Simulation summary

Task: estimate the DFT (PBEsol) result for wurtzite silicon carbide ([1-100]–[11-20] shear strain: +1.5%).
Answer: strain energy 1.425 meV atom⁻¹ and stress in shear 2.943 GPa

Task: estimate the r2SCAN meta-GGA result for PbN3Cl (P21/m) (+1.6% uniaxial strain along [001]).
Answer: strain energy 0.466 meV atom⁻¹ and σ (uniaxial, tension positive) 0.535 GPa

Q: What does DFT (PBEsol) give for silver phosphate (P-3m1, no. 164) (-0.5% strain applied along the [11-20] axis)?
A: The strain energy is 0.072 meV atom⁻¹ and the σ (uniaxial, tension positive) is -0.352 GPa.

Q: What does MACE-MPA-0+D3(BJ) (machine-learned potential) give for CdHgZn$_{2}$S$_{4}$ (Cm, no. 8) (-1.5% strain applied along the [010] axis)?
A: The strain energy is 0.959 meV atom⁻¹ and the σ (uniaxial, tension positive) is -0.923 GPa.

Task: estimate the PET-MAD-S 1.6 (machine-learned potential) result for CuO (P42/mmc) (+2.4% uniaxial strain along [001]).
Answer: strain energy 5.093 meV atom⁻¹ and σ (uniaxial, tension positive) 6.467 GPa

Q: What does r2SCAN meta-GGA give for Ag$_{4}$TiTe$_{4}$ (I-42m, no. 121) ((110) in-plane biaxial strain of -4.5%, no out-of-plane cell relaxation)?
A: The strain energy is 40.43 meV atom⁻¹ and the average in-plane normal stress (+ tensile, − compressive) is -5.519 GPa.

Task: estimate the PET-MAD-S 1.6 (machine-learned potential) result for CdZn$_{5}$S$_{4}$Se$_{2}$ (P3m1, no. 156) ([11-20]–[1-100] shear strain: +1.12%).
Answer: strain energy 0.214 meV atom⁻¹ and stress in shear 0.300 GPa

Q: What does PET-MAD-S 1.6 (machine-learned potential) give for lutetium pyrosilicate (C2/m, no. 12) ((100) in-plane biaxial strain of -1.5%)?
A: The strain energy is 3.534 meV atom⁻¹ and the average in-plane normal stress (+ tensile, − compressive) is -3.078 GPa.

Q: What does r2SCAN meta-GGA give for rhombohedral lanthanum gallate (R-3c, no. 167) (+1.2% strain applied along the [1-100] axis)?
A: The strain energy is 1.258 meV atom⁻¹ and the σ (uniaxial, tension positive) is 2.848 GPa.

Q: What does DFT-LDA give for gallium monoxide (Imm2, no. 44) (+0.5% strain applied along the [010] axis)?
A: The strain energy is 0.112 meV atom⁻¹ and the σ (uniaxial, tension positive) is 0.415 GPa.

Q: What does DFT (PBEsol) give for Be$_{2}$SnGeP$_{4}$ (I-4, no. 82) ((001) in-plane biaxial strain of -1%)?
A: The strain energy is 1.786 meV atom⁻¹ and the average in-plane normal stress (+ tensile, − compressive) is -1.578 GPa.

Task: estimate the DFT (PBEsol) result for akimotoite (magnesium metasilicate) (+1.5% strain applied along the [0001] axis).
Answer: strain energy 1.841 meV atom⁻¹ and σ (uniaxial, tension positive) 4.840 GPa

Task: estimate the DFT (PBEsol) result for InGaZnO4 (R3m) (+4.5% shear strain between [0001] and [11-20]).
Answer: strain energy 4.444 meV atom⁻¹ and stress in shear 2.707 GPa

Task: estimate the DFT (PBEsol) result for cadmium oxide (R3m, no. 160) (-1% strain applied along the [0001] axis).
Answer: strain energy 0.256 meV atom⁻¹ and σ (uniaxial, tension positive) -0.517 GPa

Q: What does DFT (PBEsol) give for Ga2CS (I-42d) (-3.6% biaxial strain in the (100) plane, other dimensions held) (remark: doubtful: two programs disagree under PBEsol)?
A: The strain energy is 35.40 meV atom⁻¹.

Task: estimate the Hartree-Fock result for ThTeF$_{2}$ (Pmmn, no. 59) (-2.4% strain applied along the [001] axis).
Answer: strain energy 3.870 meV atom⁻¹ and σ (uniaxial, tension positive) -2.505 GPa

Q: What does PET-OMat-S (machine-learned potential) give for CoPdNi4 (P3m1) (+2.4% uniaxial strain along [11-20], other dimensions held)?
A: The strain energy is 6.376 meV atom⁻¹ and the σ (uniaxial, tension positive) is 6.998 GPa.

Task: estimate the rVV10 result for tetragonal H$_{4}$NBr (+0.75% strain applied along the [100] axis).
Answer: strain energy 0.043 meV atom⁻¹ and σ (uniaxial, tension positive) 0.174 GPa

Q: What does EAM (force field) give for Ta$_{4}$AlW$_{5}$ (P4/mmm, no. 123) ((001) in-plane biaxial strain of +1%, no out-of-plane cell relaxation)?
A: The strain energy is 5.346 meV atom⁻¹ and the average in-plane normal stress (+ tensile, − compressive) is 4.994 GPa.

Q: What does r2SCAN+D3(BJ) give for rhombohedral barium bismuthate (-1.6% strain applied along the [0001] axis)?
A: The strain energy is 1.768 meV atom⁻¹ and the σ (uniaxial, tension positive) is -2.174 GPa.

Task: estimate the DFT (PBEsol) result for GaAl3As2Sb2 (P3m1) (+3.38% shear strain between [0001] and [11-20]).
Answer: strain energy 2.351 meV atom⁻¹ and stress in shear 0.864 GPa

Task: estimate the HSE06 hybrid DFT result for Sr4Te3 (R-3m) (-2% uniaxial strain along [11-20]).
Answer: strain energy 2.001 meV atom⁻¹ and σ (uniaxial, tension positive) -0.795 GPa

Task: estimate the DFT (PBEsol) result for B1 aluminum nitride ([110]–[001] shear strain: +1.2%).
Answer: strain energy 1.164 meV atom⁻¹ and stress in shear 3.760 GPa

Q: What does PET-OMat-S+D3(BJ) (machine-learned potential) give for ordered Ga$_{0.25}$Al$_{0.75}$As (P-43m, no. 215) ((001) in-plane biaxial strain of -1.5%)?
A: The strain energy is 3.512 meV atom⁻¹ and the average in-plane normal stress (+ tensile, − compressive) is -1.661 GPa.

Q: What does DFT (PBEsol) give for ilmenite-type magnesium metagermanate (R-3, no. 148) (-0.5% strain applied along the [0001] axis)?
A: The strain energy is 0.251 meV atom⁻¹ and the σ (uniaxial, tension positive) is -1.320 GPa.

Q: What does PET-OMat-S (machine-learned potential) give for Na$_{3}$MoO$_{3}$F$_{3}$ (R3, no. 146) ((0001) in-plane biaxial strain of -3%)?
A: The strain energy is 7.020 meV atom⁻¹ and the average in-plane normal stress (+ tensile, − compressive) is -2.819 GPa.

Task: estimate the BEEF-vdW result for Sr$_{3}$Al$_{2}$As$_{3}$P (C2, no. 5) (+1.2% strain applied along the [100] axis).
Answer: strain energy 0.804 meV atom⁻¹ and σ (uniaxial, tension positive) 0.815 GPa

Q: What does optB88-vdW give for BaCa$_{2}$SeO$_{6}$ (R-3, no. 148) ((0001) in-plane biaxial strain of +2%)?
A: The strain energy is 8.047 meV atom⁻¹ and the average in-plane normal stress (+ tensile, − compressive) is 4.170 GPa.

Q: What does BEEF-vdW give for HfSnO$_{4}$ (Cmmm, no. 65) ((100) in-plane biaxial strain of -0.75%)?
A: The strain energy is 2.443 meV atom⁻¹ and the average in-plane normal stress (+ tensile, − compressive) is -3.825 GPa.

Task: estimate the r2SCAN+D3(BJ) result for stannite CZTSe ((110) in-plane biaxial strain of +2%, no out-of-plane cell relaxation).
Answer: strain energy 8.440 meV atom⁻¹ and average in-plane normal stress (+ tensile, − compressive) 2.857 GPa

Q: What does DFT (PBEsol) give for CsCl-type potassium hydride (Pm-3m, no. 221) ((001) in-plane biaxial strain of -1.2%)?
A: The strain energy is 1.115 meV atom⁻¹ and the average in-plane normal stress (+ tensile, − compressive) is -0.685 GPa.

Task: estimate the r2SCAN meta-GGA result for Sr$_{2}$OPo (P4/nmm, no. 129) ([001]–[110] shear strain: +3%).
Answer: strain energy 1.243 meV atom⁻¹ and stress in shear 0.471 GPa